Simulation summary

[DFT (PBEsol)] Hf2InC MAX phase (space group P63/mmc), Ta substituting for Hf, 6.25% Ta: DOS near EF (about ±0.4 eV) = 0.272 states/eV per atom
[DFT (PBEsol)] ordered ZrW0.5Mo1.5 (space group R-3m): DOS near EF (about ±0.4 eV) = 0.593 states/eV per atom
[DFT (PBEsol)] NbNi2Si2 (space group I4/mmm), Co_Ni, 1 in 10: DOS near EF (about ±0.4 eV) = 0.596 states/eV per atom, degree of spin polarisation around EF = -1.76 %, total magnetic moment per cell = 0.659 μ_B, maximum local spin moment = 0.288 μ_B
[DFT (PBEsol)] YMnVSi2 (space group I-4m2), v_V⁰, 25-atom cell (remark: doubtful): DOS near EF (about ±0.4 eV) = 0.606 states/eV per atom, degree of spin polarisation around EF = -9.65 %, total magnetic moment per cell = 5.318 μ_B, maximum local spin moment = 1.723 μ_B
[DFT (LDA)] NbFeSe2 (space group P21/c): DOS near EF (about ±0.4 eV) = 0.619 states/eV per atom, degree of spin polarisation around EF = -18.18 %, maximum local spin moment = 1.884 μ_B
[hybrid DFT (HSE06)] Au2In3Sb (space group P-4m2): DOS near EF (about ±0.4 eV) = 0.306 states/eV per atom, Hill-averaged shear modulus GH = 17.38 GPa, VRH Young's modulus = 48.07 GPa, C11 = 90.40 GPa, C12 = 62.02 GPa, C13 = 53.94 GPa
[hybrid DFT (HSE06)] SrAsF (space group Cmcm): DOS near EF (about ±0.4 eV) = 0.140 states/eV per atom
[DFT (r2SCAN)] ordered Ba1.5Sr0.5NiO4 (space group Amm2): DOS near EF (about ±0.4 eV) = 0.730 states/eV per atom, degree of spin polarisation around EF = -16.24 %, maximum local spin moment = 0.578 μ_B